DFT results

wurtzite zinc telluride (P6₃mc), CB electrons by HSE06 with spin–orbit coupling -> Seebeck coefficient α for a doping density of 1e+18/cm³ at 600 K -372 μV K⁻¹, Seebeck coefficient α for a doping density of 1e+19/cm³ at 600 K -211 μV K⁻¹, Seebeck coefficient α for a doping density of 1e+20/cm³ at 600 K -138 μV K⁻¹
Ag₃TaS₄ (P4̄3m), p-type conduction by HSE06 with spin–orbit coupling -> Seebeck coefficient α for a doping density of 1e+18/cm³ at 600 K 685 μV K⁻¹, Seebeck coefficient α for a doping density of 1e+19/cm³ at 600 K 487 μV K⁻¹, Seebeck coefficient α for a doping density of 1e+20/cm³ at 600 K 295 μV K⁻¹, Seebeck coefficient α for a doping density of 1e+21/cm³ at 600 K 124 μV K⁻¹
ordered BaZr₀.₅Ti₀.₅O₃ (Fm3̄m), p-type conduction by r²SCAN with spin–orbit coupling -> Seebeck coefficient α for a doping density of 1e+18/cm³ at 600 K 819 μV K⁻¹, Seebeck coefficient α for a doping density of 1e+19/cm³ at 600 K 620 μV K⁻¹, Seebeck coefficient α for a doping density of 1e+20/cm³ at 600 K 422 μV K⁻¹, Seebeck coefficient α for a doping density of 1e+21/cm³ at 600 K 226 μV K⁻¹
Y₂CH₂ (P3̄m1), p-type conduction by r²SCAN with spin–orbit coupling (remark: The undoped crystal's own electrons and holes change the coefficient by 10 μV/K or more up to 10²⁰ per cm³ at 300 K, up to 10²⁰ at 600 K and up to 10²⁰ at 900 K, and the second set's often at heavier doping and lower temperature too. Those values, of which some even have their sign reversed, hang on the overlap, and on giving electrons and holes the same relaxation time. r2SCAN can close a real gap. HSE06 gives these bands no gap) -> Seebeck coefficient α for a doping density of 1e+18/cm³ at 600 K -40 μV K⁻¹, Seebeck coefficient α for a doping density of 1e+19/cm³ at 600 K -39 μV K⁻¹, Seebeck coefficient α for a doping density of 1e+20/cm³ at 600 K -29 μV K⁻¹, Seebeck coefficient α for a doping density of 1e+21/cm³ at 600 K 13 μV K⁻¹
BaAg₂SiSeS₃ (P1), p-type conduction by r²SCAN with spin–orbit coupling -> Seebeck coefficient α for a doping density of 1e+18/cm³ at 600 K 485 μV K⁻¹, Seebeck coefficient α for a doping density of 1e+19/cm³ at 600 K 290 μV K⁻¹, Seebeck coefficient α for a doping density of 1e+20/cm³ at 600 K 120 μV K⁻¹
CaWON2 (P1), holes by HSE06 with spin–orbit coupling -> Seebeck coefficient α for a doping density of 1e+18/cm³ at 600 K 665 μV K⁻¹, Seebeck coefficient α for a doping density of 1e+19/cm³ at 600 K 467 μV K⁻¹, Seebeck coefficient α for a doping density of 1e+20/cm³ at 600 K 271 μV K⁻¹, Seebeck coefficient α for a doping density of 1e+21/cm³ at 600 K 89 μV K⁻¹
LiYSe₂ (R3̄m), p-type conduction by r²SCAN with spin–orbit coupling -> Seebeck coefficient α for a doping density of 1e+18/cm³ at 600 K 616 μV K⁻¹, Seebeck coefficient α for a doping density of 1e+19/cm³ at 600 K 418 μV K⁻¹, Seebeck coefficient α for a doping density of 1e+20/cm³ at 600 K 229 μV K⁻¹, Seebeck coefficient α for a doping density of 1e+21/cm³ at 600 K 83 μV K⁻¹
InAsF6 (R-3), electrons by HSE06 with spin–orbit coupling -> Seebeck coefficient α for a doping density of 1e+18/cm³ at 600 K -649 μV K⁻¹, Seebeck coefficient α for a doping density of 1e+19/cm³ at 600 K -451 μV K⁻¹, Seebeck coefficient α for a doping density of 1e+20/cm³ at 600 K -258 μV K⁻¹, Seebeck coefficient α for a doping density of 1e+21/cm³ at 600 K -97 μV K⁻¹
half-Heusler TiNiSn (F-43m), holes by HSE06 with spin–orbit coupling -> Seebeck coefficient α for a doping density of 1e+18/cm³ at 600 K 187 μV K⁻¹, Seebeck coefficient α for a doping density of 1e+19/cm³ at 600 K 520 μV K⁻¹, Seebeck coefficient α for a doping density of 1e+20/cm³ at 600 K 339 μV K⁻¹, Seebeck coefficient α for a doping density of 1e+21/cm³ at 600 K 149 μV K⁻¹
CaMgSi (Pnma), electrons by r²SCAN with spin–orbit coupling (remark: The undoped crystal's own electrons and holes change the coefficient by 10 μV/K or more up to 10¹⁸ per cm³ at 300 K, up to 10²⁰ at 600 K and up to 10²⁰ at 900 K, and the second set's often at heavier doping and lower temperature too. Those values hang on the gap, and on giving electrons and holes the same relaxation time. r2SCAN usually makes a gap too narrow. HSE06 gives these bands a gap of 0.29 eV) -> Seebeck coefficient α for a doping density of 1e+18/cm³ at 600 K -36 μV K⁻¹, Seebeck coefficient α for a doping density of 1e+19/cm³ at 600 K -134 μV K⁻¹, Seebeck coefficient α for a doping density of 1e+20/cm³ at 600 K -234 μV K⁻¹, Seebeck coefficient α for a doping density of 1e+21/cm³ at 600 K -95 μV K⁻¹
LaRh₃Si₂ (P6/mmm), p-type conduction by r²SCAN with spin–orbit coupling (remark: The undoped crystal's own electrons and holes change the coefficient by 10 μV/K or more up to 10²¹ per cm³ at 300 K, up to 10²¹ at 600 K and up to 10²¹ at 900 K, and the second set's often at heavier doping and lower temperature too. Those values, of which some even have their sign reversed, hang on the overlap, and on giving electrons and holes the same relaxation time) -> Seebeck coefficient α for a doping density of 1e+18/cm³ at 600 K 0 μV K⁻¹, Seebeck coefficient α for a doping density of 1e+19/cm³ at 600 K 0 μV K⁻¹, Seebeck coefficient α for a doping density of 1e+20/cm³ at 600 K 0 μV K⁻¹, Seebeck coefficient α for a doping density of 1e+21/cm³ at 600 K 2 μV K⁻¹
LuAgSi (P6̄2m), CB electrons by r²SCAN with spin–orbit coupling (remark: The undoped crystal's own electrons and holes change the coefficient by 10 μV/K or more up to 10²⁰ per cm³ at 300 K, up to 10²¹ at 600 K and up to 10²¹ at 900 K, and the second set's often at heavier doping and lower temperature too. Those values hang on the overlap, and on giving electrons and holes the same relaxation time. r2SCAN can close a real gap. HSE06 gives these bands no gap) -> Seebeck coefficient α for a doping density of 1e+18/cm³ at 600 K -11 μV K⁻¹, Seebeck coefficient α for a doping density of 1e+19/cm³ at 600 K -11 μV K⁻¹, Seebeck coefficient α for a doping density of 1e+20/cm³ at 600 K -13 μV K⁻¹, Seebeck coefficient α for a doping density of 1e+21/cm³ at 600 K -21 μV K⁻¹
In2O3 (Pbcn), electrons by r²SCAN with spin–orbit coupling -> Seebeck coefficient α for a doping density of 1e+18/cm³ at 600 K -364 μV K⁻¹, Seebeck coefficient α for a doping density of 1e+19/cm³ at 600 K -178 μV K⁻¹, Seebeck coefficient α for a doping density of 1e+20/cm³ at 600 K -55 μV K⁻¹
Ge₂SiS₄ (P2₁/c), p-type conduction by r²SCAN with spin–orbit coupling -> Seebeck coefficient α for a doping density of 1e+18/cm³ at 600 K 704 μV K⁻¹, Seebeck coefficient α for a doping density of 1e+19/cm³ at 600 K 505 μV K⁻¹, Seebeck coefficient α for a doping density of 1e+20/cm³ at 600 K 307 μV K⁻¹, Seebeck coefficient α for a doping density of 1e+21/cm³ at 600 K 116 μV K⁻¹
Ca₂RhTaO₆ (P2₁/c), p-type conduction by HSE06 with spin–orbit coupling -> Seebeck coefficient α for a doping density of 1e+18/cm³ at 600 K 804 μV K⁻¹, Seebeck coefficient α for a doping density of 1e+19/cm³ at 600 K 606 μV K⁻¹, Seebeck coefficient α for a doping density of 1e+20/cm³ at 600 K 408 μV K⁻¹, Seebeck coefficient α for a doping density of 1e+21/cm³ at 600 K 215 μV K⁻¹
Ba₃Ir(CN)₃ (P6₃/m), p-type conduction by HSE06 with spin–orbit coupling -> Seebeck coefficient α for a doping density of 1e+18/cm³ at 600 K 734 μV K⁻¹, Seebeck coefficient α for a doping density of 1e+19/cm³ at 600 K 536 μV K⁻¹, Seebeck coefficient α for a doping density of 1e+20/cm³ at 600 K 337 μV K⁻¹, Seebeck coefficient α for a doping density of 1e+21/cm³ at 600 K 134 μV K⁻¹